According to hybrid DFT (HSE06), AuBr2 (#2) has a computed lowest direct bandgap of 1.46 eV, a computed E_gap with SO coupling of 1.13 eV and a computed minimum direct band gap with spin-orbit coupling of 1.45 eV. At the r²SCAN+rVV10 shifted to the HSE06 gap level, CdInAlCl6 (#149) shows a direct optical absorption onset E_onset at 1 μm⁻¹ of 4.27 eV, a computed blueshift of the absorption onset from the bandgap of 0.20 eV, a direct optical absorption onset E_onset at 10 μm⁻¹ of 4.50 eV, a direct optical absorption coefficient α at λ = 589 nm of 0.00 per μm and a limiting efficiency of a 0.5-micrometre-thick solar cell based on the direct absorption spectrum of 0.0 %. At the DFT (r2SCAN) level, Mn3Ni7Ge2 (#139) shows an electric field gradient V_zz at Ge of 2.71 ×10²¹ V/m², an asymmetry parameter η of the Ge EFG tensor of 0.00, an abs(C_Q) for Ge of 12.9 MHz and a max. NQR freq. (Ge) of 2.14 MHz. At the DFT (r2SCAN) level, Y4Pd12In (#229) shows an ε″ (interband, 3 eV) of 15 and an ε″ (interband, 5 eV) of 6.1. At the DFT (r2SCAN) level, K3NaO(NO2)2 (#71) shows a ΔE(VB1–VB2) of 0.06 eV. At the r²SCAN+rVV10 level, Na3AlSe3 (#14) shows an elastic constant C11 of 42.3 GPa, an elastic constant C12 of 14.4 GPa, an elastic constant C13 of 19.5 GPa, an elastic constant C22 of 41.9 GPa, an elastic constant C23 of 19.6 GPa and an elastic constant C33 of 42.9 GPa. According to r²SCAN+rVV10, Ag4MnTe4 (#121) has a nearest-neighbour bond length d(Ag–Te) of 2.72 Å and a nearest-neighbour bond length d(Mn–Te) of 2.77 Å. According to r²SCAN+rVV10, K3MnSc3Se8 (#166) has a nearest-neighbour bond length d(Mn–Se) of 2.57 Å, a nearest-neighbour bond length d(Sc–Se) of 2.70 Å and a nearest-neighbour bond length d(K–Se) of 3.22 Å.